First-principles data

Calculations on the (101) surface of Ag2CdSiSe2S2 in C2 with DFT-r2SCAN yield a surface formation energy of 0.39 J/m².
Calculations on WMoO6 in P3 with r2SCAN+U yield a rigidity modulus of 44 GPa and an elastic modulus of 101 GPa.
Calculations on Be$_{3}$MgSiN$_{4}$ in P2$_{1}$/m, no. 11 with DFT-r2SCAN yield a net magnetic moment μ of 0.00 μB/atom.
Calculations on Ir$_{4}$LuB$_{4}$ in P4$_{2}$/n, no. 86 with DFT-r2SCAN yield a volume per atom of 12.6 Å³ per atom.
Calculations on PtRu in P4/mmm, no. 123 with DFT-r2SCAN yield a ρ of 17.08 g/cm3, a decomposition energy (negative if stable) of 11 meV atom⁻¹, an E$_{coh}$ of 6.01 eV atom⁻¹ and a D(E$_{F}$) of 0.89 per eV per atom.
With DFT-r2SCAN, we obtain for a neutral V$_{\mathrm{Ge}}$ center in ordered GeTe$_{0.4}$S$_{1.6}$ in P$\bar{4}$, no. 81 a change in total cell magnetization due to one vacancy of 0.00 μ_B.
With DFT-r2SCAN, we obtain for the Ga$_{4}$Sr(001) surface in I4/mmm, no. 139 a surface formation energy of 0.97 J/m².
With RPBE, we obtain for the (001) surface of NiCu16ZnGe6 in Pm a H adsorption energy (RPBE) of -0.15 eV.
With DFT-r2SCAN, we obtain for Mg$_{3}$CsPTe$_{2}$ in P4$_{2}$/mmc, no. 131 a heat of formation of -0.97 eV atom⁻¹.
Calculations on a C$_{\mathrm{i}}$ center in Pd$_{9}$TaTi$_{6}$ in P4/mmm, no. 123 with DFT-r2SCAN yield an E$_{b}$ of one added C atom of 2.00 eV, an effective volume of one added carbon atom of 4.3 Å^3 and a net cell magnetic moment change ΔM for one added C atom of 0.00 μ_B.
In experiments on SnAu2BaS4 (C2221), the density is 6.34 g/cm³ (orthorhombic, calculated from lattice parameters). With DFT-r2SCAN, we obtain for SnAu$_{2}$BaS$_{4}$ in C222$_{1}$, no. 20 a ρ of 6.19 g/cm3, a decomposition energy (negative if stable) of -26 meV atom⁻¹ and an E$_{coh}$ of 3.90 eV atom⁻¹.
Calculations on a neutral V$_{\mathrm{Te}}$ center in YNaTe$_{2}$ in R$\bar{3}$m, no. 166 with r2SCAN+rVV10 yield a change in total cell magnetization due to one vacancy of 0.00 μ_B.